DFT-r2SCAN run on orthorhombic NbZn₅ in Cmmm finished: interband contribution to ε_2 at 3 eV = 17, interband contribution to ε_2 at 5 eV = 14
r2SCAN+rVV10 run on La4SbSe2S in Imma finished: interband contribution to ε_2 at 3 eV = 5.0, interband contribution to ε_2 at 5 eV = 6.5
DFT-r2SCAN run on TiPt6Zn5 in C2/m finished: interband contribution to ε_2 at 3 eV = 16, interband contribution to ε_2 at 5 eV = 8.3
DFT-r2SCAN run on hexagonal La₃RhGa₃Ge₂ in P6̄2m finished: interband contribution to ε_2 at 0.5 eV = 13, interband contribution to ε_2 at 0.75 eV = 19, interband contribution to ε_2 at 1 eV = 20, interband contribution to ε_2 at 1.25 eV = 25, interband contribution to ε_2 at 1.5 eV = 28, interband contribution to ε_2 at 2 eV = 30
DFT-r2SCAN run on Rb2YZn3F12 in R-3m finished: interband contribution to ε_2 at 3 eV = 0.13, interband contribution to ε_2 at 5 eV = 0.02
DFT-r2SCAN run on TiPt7 in I4/mmm finished: interband contribution to ε_2 at 0.5 eV = 105, interband contribution to ε_2 at 0.75 eV = 97, interband contribution to ε_2 at 1 eV = 72, interband contribution to ε_2 at 1.25 eV = 60, interband contribution to ε_2 at 1.5 eV = 54, interband contribution to ε_2 at 2 eV = 31
DFT-r2SCAN run on tetragonal Sr₅Ag₄Zn in P4/mmm finished: interband contribution to ε_2 at 0.5 eV = 22, interband contribution to ε_2 at 0.75 eV = 12, interband contribution to ε_2 at 1 eV = 7.8, interband contribution to ε_2 at 1.25 eV = 5.2, interband contribution to ε_2 at 1.5 eV = 4.6, interband contribution to ε_2 at 2 eV = 7.5
DFT-r2SCAN run on monoclinic Y₄GeSe₂S in P2/m finished: interband contribution to ε_2 at 0.5 eV = 16, interband contribution to ε_2 at 0.75 eV = 11, interband contribution to ε_2 at 1 eV = 5.0, interband contribution to ε_2 at 1.25 eV = 4.3, interband contribution to ε_2 at 1.5 eV = 3.5, interband contribution to ε_2 at 2 eV = 5.3